At the GW (G0W0@r2SCAN) level, RhNbO4 [I41md] (start: r²SCAN) shows a calculated band gap E$_g$ of 1.9 eV.
According to r2SCANh, tetragonal HgAuCs [P4/nmm] has a calculated band gap E$_g$ of 0.5 eV.
According to r2SCAN, orthorhombic Ir$_3$Sc$_2$Si$_2$ [Pbam] has a calculated band gap E$_g$ of 0.0 eV.
According to HSE06, orthorhombic ThBaO$_3$ [Pnma] has a calculated band gap E$_g$ of 4.7 eV.
At the an optimally tuned hybrid with spin-orbit coupling level, tetragonal Li$_3$CsTe$_2$ [P4/nmm] shows a calculated band gap E$_g$ of 3.7 eV.
According to HSE06, LuAl3Se6 [P622] has a calculated band gap E$_g$ of 3.7 eV.
At the r2SCAN level, trigonal Au$_7$Cs$_5$As$_4$ [P$\bar{3}$m1] shows a calculated band gap E$_g$ of 1.4 eV.
According to HSEsol, trigonal K$_6$S$_5$ [P31m] has a calculated band gap E$_g$ of 2.7 eV.